DFT results

compound, space group, system, functional, remark, result
La2PdZn, P21/m, "neutral Pd vacancy, 32-atom cell, from the pure elements", HSE, doubtful: it includes the strain energy of another functional's geometry, defect formation enthalpy ΔHf 2.51 eV
hexagonal Ti₆Bi₂P(101̄0) surface, P6̄2m, 12.5 Å thick film, GGA-PBEsol, -, "near-Fermi-level density of states (DOS, window half-width ≈ 0.2 eV) 0.879 states/eV per atom"
tetragonal ZrPt₆Sn, P4/mmm, "substitutional W on the Zr site (W_Zr), 1 out of 4", r2SCAN+SOC, -, substitutional energy 4.14 eV
orthorhombic ScZr₂Bi(0 1 0) surface, Cmcm, 10.4 Å thick film, r²SCAN, -, workfunction 2.94 eV
CsRbCd2Sb2, P4mm, -, vdW-DF2, -, "near-Fermi-level density of states (DOS, window half-width ≈ 0.4 eV) 0.147 states/eV per atom"
tetragonal La₄YAu₅(1 0 1) surface, P4/mmm, 14.4 Å thick film, BEEF-vdW, -, theoretical electronic band gap 0.00 eV
triclinic Ti₃NbMo₂Al₄, P1, -, MS-B86bl, doubtful: it includes the strain energy of another functional's geometry, ΔHf -0.27 eV atom⁻¹
monoclinic Li₃Lu₃SeS₅, Cm, -, PET-MAD-S 1.6 (machine-learned potential), -, V/N 19.8 Å³ per atom
tetragonal Ti₈Co₇Ir, I4/mmm, -, GGA-PBEsol, -, "near-Fermi-level density of states (DOS, window half-width ≈ 0.4 eV) 1.101 states/eV per atom; spin polarization around the Fermi energy 13.51 %; maximum site-projected spin moment 1.036 μ_B; mixing enthalpy with respect to P4/mmm TiIr and P4/mmm TiCo -3.061 meV/atom"
tetragonal TiAl₂, I4₁/amd, "substitutional Ta on the Ti site (Ta_Ti), 1 out of 8", HSE, -, "near-Fermi-level density of states (DOS, window half-width ≈ 0.4 eV) 0.345 states/eV per atom"
monoclinic TiHf₅C₅N, P2/m, "neutral interstitial H atom (Hᵢ), supercell size: 24 atoms, reference: pure elements", HSE, doubtful: it includes the strain energy of another functional's geometry, defect formation enthalpy ΔHf 1.14 eV
Ca2Cu4Si3P, P4mm, "neutral Cu vacancy (next to 2 P and 2 Si), 30-atom cell", HSE12s, -, "near-Fermi-level density of states (DOS, window half-width ≈ 0.4 eV) 0.225 states/eV per atom"
tetragonal ZrTiSi(1 0 0) surface, P4/nmm, 7.5 Å thick film, WC, -, workfunction 3.26 eV
monoclinic Cd₈Se₃Te₅, Cm, "substitutional Mn on the Cd site (Mn_Cd) (site 5 of 5), 1 out of 16", rMS-RPBEl, -, theoretical max. energy gap near EF 0.710 eV; theoretical HOMO-LUMO energy gap ΔEHL 0.710 eV
orthorhombic Co₃IrAl₂Ga₂, Pmmm, -, PET-OMat-S (machine-learned potential), -, ΔHf -0.48 eV atom⁻¹
MgHfNiZn, F-43m, "(110) surface, 8.9 Å film", DFT-LDA, doubtful: it includes the strain energy of another functional's geometry, E_surf 1.73 J m-2